First-principles data

Compound; Space group; Method; Average volume per atom [A^3/atom]
NbTi2B4Cl2; No. 164; r2SCAN+rVV10; 12.0
Sn2AlY; No. 123; PBEsol; 23.0